Computed values

## amorphous In-Zn-O with In:Zn = 1:1, In atom (bonded to 6 O; 3.55 Å from the defect) at an O vacancy (charge +2; the missing O was bonded to 4 In; nearest metals In at 1.8 Å, In at 2.3 Å, In at 2.7 Å, In at 2.7 Å and In at 3.4 Å)
r2SCAN meta-GGA results
remark: such values missed their lab check, which had only other elements; a learned potential made the glass; the structure isn't a minimum in HSE06; includes a lasting rearrangement of the glass
¹¹⁵In quadrupolar coupling constant C_Q: 214 MHz
asymmetry parameter of the nuclear quadrupole interaction: 0.82

## isolated system of one neutral scandium atom and one neutral titanium atom, most stable electronic state found within the spin-unrestricted approach
scalar-relativistic ωB97M-V results
remark: unlike r2SCAN's
N↑ − N↓ at 1.2 Å separation: 1
N↑ − N↓ at 2 Å separation: 1

## one platinum atom incorporated on the nickel sublattice of NiAl at 2.1 Å below the Al/Ni-terminated (110) face
BEEF-vdW on rescaled rev-vdW-DF2 geometries results
remark: the same calculation in rev-vdW-DF2 missed its lab check on pure metals
E$_{sub}$ (Pt from Pt(s), Ni to FM Ni(s)): -0.51 eV
segregation energy E$_{seg}$ with respect to the same type of site at a depth of 4.2 Å (negative if this site is favoured): -0.11 eV

## amorphous Si$_3$N$_4$ surface with 4.3 NH$_2$ nm⁻² and 4.3 NH nm⁻², reaction N-H* + Ru(EtCp)2 → N-Ru(EtCp)* + EtCpH (Ru(EtCp)2 = bis(ethylcyclopentadienyl)ruthenium) at a full inhibitor layer of hexafluoroacetylacetone (enol) (bound by Hhfac + NH2* → C5HO2F6* + NH3; 1.7 per nm²), surface cell area 1.16 nm²
r2SCAN+rVV10 results
remark: one patch of a glass that a learned potential made; the slab has a lower form
partial charge of the reacting N atom at the transition state from Bader analysis: -1.60 e
partial charge of the reacting H atom at the transition state from Bader analysis: 0.29 e
partial charge of the reacting Ru atom at the transition state from Bader analysis: 0.78 e
partial charge of the reacting C atom at the transition state from Bader analysis: -0.17 e

## second transition state in the aqueous cleavage of the Si-Si bond of Si(OSiH3)(SiH3)2-SiH3 (a cluster model of silicon under its native oxide) by OH⁻, 3 further explicit waters, etchant at 1 mol/L, associative path; at this point: Si-Si breaks
ωB97M-V/SMD//B3LYP-D4 results
WBI(Si–Si_leaving): 0.51
IAO charge on the central Si atom: 0.95 e
IAO charge on the leaving Si: -0.03 e

## tetragonal (P42/nmc) Hf0.5Zr0.5O2 with Ba on 3.12% of the cation sites and compensating vacancies on 1.56% of the O sites, clamped to the polar phase's (111) plane at +3% biaxial strain, in its own lowest orientation, one quasi-random Zr16Hf15BaO63 cell
r2SCAN+rVV10 results
remark: the tetragonal cell is distorted, and is tetragonal only on average
ECN of Ba: 8.3
d$_{mean}$(Ba), bond length: 2.663 Å
ECN of Hf: 6.3
d$_{mean}$(Hf), bond length: 2.130 Å
ECN of Zr: 6.6
d$_{mean}$(Zr), bond length: 2.156 Å

## unimolecular decomposition of GaCl(NH$_3$)(g) to Ga(NH$_3$)(g) and Cl(g)
r2SCAN-D4//ωB97X-D3(BJ) results
remark: not checked against measurements
ΔE$_{diss}$(0 K): 4.80 eV

## antipolar Pbca ZrO$_2$ co-doped with 6.25% Gd and 3.12% Ce on the cation sublattice and charge-compensated by 1.56% vacancies on the O sublattice, σ = 0, single SQS configuration, Zr$_{29}$Gd$_2$CeO$_{63}$
DFT-LDA results
remark: not checked against measurements
shortest lattice parameter of the pseudocubic cell: 5.029 Å
intermediate pseudo-cubic cell parameter: 5.084 Å
longest pseudocubic axis: 5.229 Å